Calculated properties

Calculations on S at the Σ11 (332)[1-10] symmetric tilt grain boundary in fcc Cu (most stable interstitial site, one solute atom per 1.20 nm²) with r²SCAN (remark: this method missed its lab check) yield an energy change on moving the solute from a substitutional site in bulk Cu to the segregation site of -0.68 eV.